Crystal, Symmetry, Method, Mean distance from the Ga site to its first shell of neighbours [Å]
Ga₄N₃Sb, "Pm, #6", r2SCAN meta-GGA, 2.004